According to mBJ, PbSc2B2S7 (R32) has a computed smallest direct gap of 3.002 eV.
At the DFT-PBEsol level, In5PAs4 (R3m) shows a volume of 27.7 Å³/atom.
According to DFT-PBEsol, ZrSi2O6 (C222) has a density of 2.622 g/cm³, a mean distance to the nearest neighbour of 1.658 Å, a lattice constant a of 5.183 Å, a lattice constant b of 9.908 Å, a lattice constant c of 6.004 Å and a mean distance from the Zr site to its 4 nearest neighbours of 1.946 Å.
At the DFT-HSE06 level, InAlN2 (P3m1) (on the lattice of GaAlN2) shows a computed band gap of 2.78 eV. In the lab, Al0.5In0.5N (alloy, wurtzite, P63mc) shows an optical gap of 2.56 eV (film, sputtered on sapphire, degenerate n-type 10^20-10^21 cm-3, Burstein-Moss shifted).
According to DFT-HSE06, a 2D sheet of moly disulfide (MoS2) (uniaxially strained by +1% along a shortest lattice vector) has an ionization energy of 6.36 eV.
According to MACE-MPA-0 (machine-learned potential), IrPtNi2Si4 (Pm) has a volume of 13.6 Å³/atom.
According to DFT-PBEsol, W2MoSi6 (Fmmm) has a volume of 13.4 Å³/atom.
At the DFT-PBEsol level, α-BaSnP2O8 (under uniaxial strain of +2.4% in the [001] direction) shows a longest distance from Sn to its first shell of neighbours of 2.067 Å and a mean transverse strain of -0.440 %.